1. GeMg2O6Sn in R3, no. 146, +2% biaxial strain in the (11-20) plane, other dimensions held: DFT-PBE average distance from each atom to its closest neighbor 1.997 angstrom, minimum first-shell distance around O 1.910 angstrom, longest O–neighbour distance in the first coordination sphere 2.225 angstrom